Simulation summary

PrRuGe (P4/nmm) | r2SCAN | phonon energy below which half of the resistivity at 77 K lies 11 meV
cubic hafnium dodecaboride (Fm3̄m, cubic) | PBEsol + SOC | phonon energy below which half of the resistivity at 77 K lies 7.5 meV